Computed values

Crystal  Space group  System  Theory  Remark  Result
4H-SiC(0001) with one OH on every top-layer Si atom  -  ordered monolayer of the aminosilane C10H17NSi (O-H* + R-SiMe2(NMe2) → O-SiMe2R* + HNMe2, R = phenyl)  BEEF-vdW on rev-vdW-DF2 geometries  this kind of calculation missed its lab check; on the hexagonally stacked one of this polytype's two terraces; at one density or more, the reference surface relaxed to a lower form  packing density with the lowest energy per molecule among 2.04, 2.44 and 3.05 2.04 molecules/nm²
zinc blende BN  -  O substitutional on N paired with an O substitutional on N, charge 0, Cs symmetry, atom: the defect's O with the longer distance to its nearest B, with 3 B as neighbours  DFT (r2SCAN)  -  largest principal self-force constant with all other atoms frozen 30.2 eV/Å²; middle eigenvalue of the on-site force-constant matrix with all other atoms held fixed 27.8 eV/Å²; smallest eigenvalue of the on-site force-constant matrix with all other atoms held fixed 21.8 eV/Å²
a-InGaZnO (In:Ga:Zn = 1:4:1)  -  O atom (neighbours Ga at 1.85 Å (which has 4 O), Zn at 1.89 Å (4 O), In at 2.05 Å (5 O); 3.82 Å from the defect) at an O vacancy (charge +2; the missing O was bonded to 1 In and 2 Ga; nearest metals Ga at 1.7 Å, Ga at 2.1 Å, In at 2.8 Å, Zn at 3.0 Å and Ga at 3.4 Å), spectrum broadened by 1 eV, photon energies calibrated using the experimental ZnO peak  r2SCAN with a full core hole  such values missed their lab check; a learned potential made the glass  energy of the 5th of 5 peaks in the oxygen K-edge X-ray absorption spectrum 542.4 eV
H abstraction from Ir(acac)3* by the Ir(100) surface to form Ir(CH₃C(O)CHC(CH₂)O)(acac)2* and H*  -  acac: acetylacetonate  rev-vdW-DF2  this method missed its lab check  activation energy from the adsorbed reactant 0.67 eV; ETS − E(gas-phase reactant) -2.45 eV
amorphous In-Ga-Zn oxide (In:Ga:Zn = 4:1:1)  -  In atom (bonded to 5 O; 2.60 Å from the defect) at interstitial H (charge +1; as a hydroxyl; nearest metals Zn at 2.5 Å, In at 2.6 Å, In at 2.6 Å, In at 3.3 Å and Zn at 3.4 Å)  DFT (r2SCAN)  not checked against measurements; a learned potential made the glass; without the cell's charged background, about 0.2 eV higher per unit of positive charge; with the core hole its sign may differ  In 1s binding energy shift without final-state effects, relative to the In average in the defect-free film -0.33 eV; In 1s BE shift (initial state only, same atom, defective minus pristine) 0.05 eV
amorphous SiO₂ bearing 2.1 trimethylsiloxy groups and 2.1 OH groups per nm²  -  etch step (*O)3Si(OH) + HF(g) + H2O(g) → (*O)2SiF(OH) + *OH + H2O(g) (HF breaking the Si-O back bond, with H2O as the proton's relay), reaction site: Si, initial bonds to O: 1.60, 1.61, 1.62 and 1.65 Å, bond broken: 1.61 Å, cell area: 1.45 nm²  r2SCAN+rVV10  this method missed its lab check on barriers; a better way to the gas may need less; a higher saddle may lie on the way; a lower path may exist; one patch of a glass that a learned potential made; one site of one small amorphous model  maximum energy increase from any state to any later state along the reaction path, counting desorption 1.91 eV
the reaction CH2NCH* → CH2* + HCN* on Al-terminated Ni2Al3(10-11)  -  -  rev-vdW-DF2  -  d(N–C) at the transition state for the bond being cleaved 2.04 Å; TS imaginary mode frequency with a frozen slab (absolute value) 361 cm⁻¹; Bader charge on the adsorbate in the transition state (net) -3.13 e; ZPE difference between transition state and initial state -0.12 eV
cubic ZrC  Fm-3m  Mo substitutional on Zr  DFT (r2SCAN)  -  partial charge on molybdenum from Bader analysis 1.57 e; magnetic moment on the Mo atom 0 Bohr magnetons; relaxation volume ΔV_rel -7.1 Å^3; shortest molybdenum-carbon distance 2.26 Å
a-InGaZnO (In:Ga:Zn = 2:1:3)  -  O atom (bonded to 1 In, 1 Ga and 1 Zn at 1.85 to 2.09 Å), quenched, defect-free, sample ID 4  r2SCAN with semicore states  such values missed their lab check; a learned potential made the glass  ¹⁷O quadrupolar coupling constant C_Q -5.77 MHz
near-interface oxygen vacancy in a-ZrO₂/a-SiO₂  -  interface 2, depth 5.7 Å into a-ZrO₂, 3 zirconium neighbors  HISS  one site in one model; the glass itself may hold the carrier; the same calculation in HSE06 missed its lab check  Et − Ev (0/-1), a-ZrO₂ 5.34 eV; Et − Ev (-1/-2), a-ZrO₂ 5.50 eV
isolated slab with 6 metal-atom layers built from bulk ferroelectric Pca21 HfO₂ in the (111) orientation  -  polar axis c, with 1 × (OH⁻ added on the positive face and H⁺ added on the negative face), doped with 1 Al for Hf and 1 interstitial H per 45 Å² cell, dopants in the outermost cation layer at the polarization's negative face  LDA on r2SCAN+rVV10 geometries  the same calculation in r2SCAN+rVV10 missed its lab check; includes a lasting rearrangement of the host  energy of segregation from the centre of the film (negative if exothermic) -1.407 eV per Al
MgO  -  Ti substitutional on Mg paired with a Sc substitutional on Mg, charge +1, spin 1, about C2v symmetry, nucleus: Ti with 6 O at 2.13 to 2.16 Å, part of the defect and with the most spin  PBEsol on HSE06 geometries  -  Voronoi spin population of the atom 1.406 electrons
H transfer from adsorbed SiH₂I₂ to the Mo/Si-terminated tetragonal MoSi₂(110) surface to give SiHI₂* and H*  -  -  rev-vdW-DF2  this method missed its lab check; it probably has a faster way to split  activation energy from the adsorbed reactant 0.55 eV; ETS − E(gas-phase reactant) -2.29 eV
anatase TiO₂(001) ALD starting surface with 4.7 terminal hydroxyls (OH) per nm²  -  reaction O-H* + TiF4 → O-TiF3* + HF (first ligand exchange), 1.28 nm² simulation cell  HSE06-D3(BJ)//r2SCAN+rVV10  not checked against measurements  ΔE_ads before reaction (negative if bound) -1.05 eV; ΔE_rxn from the separated reactants to the separated products -0.40 eV; E_rxn at the most stable site found (separated products vs. separated reactants) -0.46 eV; reaction energy excluding product desorption (separated reactants to adsorbed products) -0.75 eV; desorption energy of the gaseous product 0.35 eV
GaN  -  native N interstitial paired with a Sc substitutional on Ga, total magnetic moment 1 μB for q = +2 and 2 μB for q = +1  HISS  the carrier changes its orbital on the way; from an extrapolated curve; such barriers missed their lab check, and real ones can be far lower  classical barrier for hole capture at charge state +1 (configuration-coordinate diagram) 0.10 eV
HfO₂ in the polar orthorhombic Pca2_1 structure with Y replacing 12.5% and Ge replacing 6.25% of the cations, charge-balanced by vacancies on 3.12% of the O sites  -  mechanically free, single Hf₂₆Y₄Ge₂O₆₂ SQS, monodomain, long axis as 1, polarization as 3, sign of P taken from the fluorite reference  DFT (r2SCAN)  not checked against measurements  piezoelectric coefficient d31 -2.5 pm/V; piezoelectric coefficient d32 -1.3 pm/V; piezoelectric coefficient d15 0.8 pm/V; piezoelectric coefficient d24 11.3 pm/V
In-Zn-O in the amorphous phase (In:Zn at. ratio 1:5)  -  O atom (bonded to 4 Zn; 2.61 Å from the defect) at an O vacancy with one H 2.3 Å away (charge -1; as H on metal; the missing O was bonded to 1 In and 4 Zn; the metals nearest to the vacant site are Zn at 1.5 Å, Zn at 1.7 Å, Zn at 2.0 Å, Zn at 2.4 Å and In at 2.4 Å)  LAK on r2SCAN geometries  such values missed their lab check; a learned potential made the glass; it may ionize in a larger cell; metals trap two of the electrons, and in HSE06 such forms are almost never as stable as charge +1  ¹⁷O quadrupolar coupling constant C_Q -2.74 MHz
a Ga dangling bond (backed by three N) with added NH2 near the interface of SiO2 on the polar faces of GaN  -  0.6 Å into the GaN from interface 1, the Ga face, (0001), of GaN against SiO2  HISS  one site in one model; the site was built around H, so may be tight; a lower structure may be missing; the passivant also bonds to other atoms; its depth differs with its charge; not checked against measurements  dissociation energy into the defect plus a free NH₂ radical (positive if bound), charge +1 conserved 1.11 eV; dissociation energy into the defect plus a free NH₂ radical (positive if bound), charge 0 conserved 3.87 eV; Eb (positive = bound) vs. free NH₂ radical, EF = E_VBM of GaN 2.57 eV; passivation energy relative to a free NH₂ radical (positive for binding), mid-gap Fermi level in GaN 2.48 eV; E_bind (> 0 for bound) with respect to free NH₂•, EF at CBM(GaN) 3.87 eV
monoclinic HfO2  P21/c  Al on Hf's site next to W on Hf's site, charge -1, spin 1, about C1 symmetry, nucleus: Hf with 7 O at 2.04 to 2.25 Å, 3.45 Å from the atom with the most spin  hybrid DFT (HSE06)  hardly checked against measurements for such a metal; the isotropic part lacks core polarization  principal component of A(¹⁷⁷Hf) with the smallest absolute value 7.08 MHz; hafnium-177 hyperfine interaction tensor eigenvalue with the middle absolute value 7.54 MHz; ¹⁷⁷Hf principal hyperfine coupling constant (largest in magnitude) 8.09 MHz
aqueous SiCl₂(OH)-Cl + H2O reaction (Si–Cl cleavage assisted by HF)  -  3 additional explicit water molecules, 1 M etchant, associative mechanism  r2SCAN-D4/SMD//B3LYP-D4  this method missed its lab check; another of the molecules may react from a side branch more easily  Gibbs free energy barrier at 25 °C (largest rise from the reactants or any preceding minimum) 43.7 kJ mol⁻¹; common logarithm of the transition-state theory (TST) rate per bond per second in 1 molar etchant at 25 °C 5.1
transformation of surface-bound Hf(NH₂)I₃ into surface-bound Hf(HI)(NH)I₂ on the hafnium/nitrogen-terminated (100) face of HfN  -  -  harmonic transition-state theory on rev-vdW-DF2  this method missed its lab check on barriers  log10 k_fwd (s⁻¹) at 200 °C -14.3; log10 k_fwd (s⁻¹) at 300 °C -9.3; log10 k_fwd (s⁻¹) at 400 °C -5.7; log10 of the reverse rate constant in s⁻¹ at 300 °C 8.9
GaAs  -  Te substitutional on As, charge +1, atom: Ga with 3 As at 2.43 Å and 1 Te at 2.68 Å, 2.7 Å from the defect  DFT (r2SCAN)  -  net Bader charge on Ga in the ground state 0.65 e; shift in the QTAIM atomic charge of Ga from its value in the defect-free crystal -0.02 e
Si  -  substitutional Te paired with substitutional Te, total magnetic moment 1 μB for q = +1 and 0 μB for q = 0  hybrid DFT (HSE06)  depends on the cell's size  trap level Et − Ev (+/0) 1.06 eV; trap depth Ec − Et (+/0) 0.08 eV
a-InGaZnO (In:Ga:Zn = 1:3:6)  -  O atom (bonded to 1 Ga and 3 Zn; 3.16 Å from the defect) at an O vacancy (charge +2; the missing O was bonded to 2 Ga and 1 Zn; nearest metals Ga at 2.0 Å, Zn at 2.5 Å, Zn at 3.1 Å, Ga at 3.2 Å and Zn at 3.4 Å)  HSE06 on r2SCAN geometries  such values missed their lab check; a learned potential made the glass; includes a lasting rearrangement of the glass  ¹⁷O quadrupolar coupling constant C_Q 3.70 MHz
reaction H2* → 2 H* on Si-terminated PtSi(011) (axes b < a < c) precovered with 6.3 Cl per nm²  -  periodic surface cell of 1.58 square nanometres  RPBE//rev-vdW-DF2  the surface itself rearranges  activation energy from the adsorbed reactant 0.87 eV; reverse activation barrier from the separately adsorbed products 0.65 eV; ETS − E(gas-phase reactant) 0.87 eV; ΔΔE_TS (covered − clean, each vs. gas phase) 0.36 eV
HCOOH* → COOH* + H* on acac-precovered Mo(321) (1.8 acac/nm²)  -  1.67 nm² cell, acac: acetylacetonate  rev-vdW-DF2  this method missed its lab check on clean surfaces' barriers; the layer has a lower arrangement that the search missed  activation energy from the adsorbed reactant 0.23 eV; reverse activation barrier from the separately adsorbed products 1.06 eV
interstitially dissolved B at the Σ5 (210)[001] symmetric tilt GB of fcc Cu  -  areal density of 1 B per 0.14 nm² of interface, extension normal to the interface at 0 K, in-plane cell vectors frozen, 30-site bicrystal, minimum width 3.6 Å, interfaces 12 Å apart, strain relative to the B-free bicrystal length, tensile stress positive  DFT (r2SCAN)  -  normal stress at 18% strain 19.7 GPa; normal stress at 21% strain 20.7 GPa; normal stress at 24% strain 21.3 GPa; normal stress at 25.5% strain 21.6 GPa; normal stress at 26.25% strain 21.6 GPa
amorphous InGaZnO₄ with 6.9 OH/nm²  -  band of the antisymmetric C-H stretch of CH3 bonded to Sn (4 modes per cell) at the reacting site after the step O-SnMe3* + H2O → O-SnMe2(OH)* + CH4 (earlier: SnMe4 binds at O-H and loses Me as CH4), slab model with a cell area of 1.2 nm²  rev-vdW-DF2  not checked against measurements; one small patch, and a learned potential made the glass; the product may have lower forms  integrated IR absorption intensity per cell, polarised along the surface normal 2.1 km/mol
gas-phase dissociative ionization e⁻ + Si(OMe)3(dmae) → Si(OMe)2(dmae)⁺ + OCH3 + 2 e⁻  -  dmae: 2-dimethylaminoethoxo  r2SCAN-D4//ωB97X-D3(BJ)  not checked against measurements  reaction threshold energy from thermochemistry at 0 K 8.81 eV
substitutional lithium on an niobium site in a-NbN  -  averaged over sites  DFT (r2SCAN)  not checked against measurements; a learned potential made the glass  substitutional formation energy referenced to bulk Li and bulk Nb 0.30 eV
gaseous Ti(NHtBu)(OMe)3  -  name: (tert-butylamido)trimethoxotitanium  binary-encounter-Bethe (BEB) theory on Hartree-Fock orbitals with an ωB97M-V threshold  not checked against measurements  total electron-impact ionization cross section at 10 eV 0.299 Å²; total electron-impact ionization cross section at 12 eV 0.663 Å²; total electron-impact ionization cross section at 15 eV 2.71 Å²; total electron-impact ionization cross section at 20 eV 8.30 Å²; total electron-impact ionization cross section at 30 eV 17.5 Å²; total electron-impact ionization cross section at 50 eV 25.9 Å²
O vacancy near the Al₂O₃/4H-SiC(0001) interface  -  3.4 Å into the amorphous Al2O3 from interface 1, the Si face, (0001), of 4H-SiC against Al2O3, total charge +1, reaction: H in the O vacancy → the vacancy + H on a nearby anion  DFT (r2SCAN)  one path at one site in one model; may include a change elsewhere in the stack; more than one step, with one saddle converged; not checked against measurements  activation energy of the forward reaction 2.95 eV